First-principles data

With DFT-r2SCAN, we obtain for CoGe13Si17P in No. 1 a magnetization M of 0.00 Bohr magnetons per atom. With DFT-r2SCAN, we obtain for Ce5YN6 in No. 12 a magnetization M of 0.28 Bohr magnetons per atom. Calculations on MgZnCoF6 in No. 163 with r2SCAN+U yield a magnetization M of 0.33 Bohr magnetons per atom. With DFT-r2SCAN, we obtain for Co6AlGe in No. 123 a magnetization M of 1.15 Bohr magnetons per atom. Calculations on C12H8FeMoN2O4 in P21/m with r2SCAN+rVV10 yield a magnetization M of 0.14 Bohr magnetons per atom. Calculations on Na3PaTi2S6 in No. 12 with DFT-r2SCAN yield a magnetization M of 0.00 Bohr magnetons per atom. With DFT-r2SCAN, we obtain for Ba2LuNpO6 in No. 225 a magnetization M of 0.00 Bohr magnetons per atom. Calculations on Rb2ReBr5F in I4mm with r2SCAN+rVV10 yield a magnetization M of 0.00 Bohr magnetons per atom. With DFT-r2SCAN, we obtain for Fe3InGe2 in No. 191 a magnetization M of 0.00 Bohr magnetons per atom. Calculations on YHf2Co3 in No. 123 with DFT-r2SCAN yield a magnetization M of 0.38 Bohr magnetons per atom. With DFT-r2SCAN, we obtain for La11In6Ge4 in No. 139 a magnetization M of 0.04 Bohr magnetons per atom. With r2SCAN+U, we obtain for Ba2LaFeO6 in No. 225 a magnetization M of 0.00 Bohr magnetons per atom. With DFT-r2SCAN, we obtain for Ta3V2W3 in Immm a magnetization M of 0.00 Bohr magnetons per atom. With r2SCAN+U+rVV10, we obtain for Cs2KCu2Br6 in C2/m a magnetization M of 0.09 Bohr magnetons per atom. With DFT-r2SCAN, we obtain for VPdPt2 in No. 123 a magnetization M of 0.33 Bohr magnetons per atom. With DFT-r2SCAN, we obtain for Ce3Am2O10 in No. 12 a magnetization M of 0.00 Bohr magnetons per atom. With DFT-r2SCAN, we obtain for YFe2Al2B in No. 123 a magnetization M of 0.00 Bohr magnetons per atom. Calculations on MgV4Se8 in No. 12 with DFT-r2SCAN yield a magnetization M of 0.46 Bohr magnetons per atom. Calculations on Rb3NI in P-1 with r2SCAN+rVV10 yield a magnetization M of 0.13 Bohr magnetons per atom. With DFT-r2SCAN, we obtain for LaCeMg2Hg4 in R-3m a magnetization M of 0.00 Bohr magnetons per atom. Calculations on BaAg2NpBr8 in No. 2 with r2SCAN+rVV10 yield a magnetization M of 0.25 Bohr magnetons per atom. With DFT-r2SCAN, we obtain for Ti3In5 in P21/m a magnetization M of 0.00 Bohr magnetons per atom. With DFT-r2SCAN, we obtain for TaNb2Mn9 in No. 166 a magnetization M of 0.00 Bohr magnetons per atom. Calculations on W7Co6 in R-3m with DFT-r2SCAN yield a magnetization M of 0.00 Bohr magnetons per atom.